NdAc3Be4O10 (space group P1), (-111) surface
functional: r2SCAN
surface energy: 1.20 J/m2

Zr2Al5Si (space group C2/m), (10-1) facet
functional: r2SCAN
surface energy: 1.62 J/m2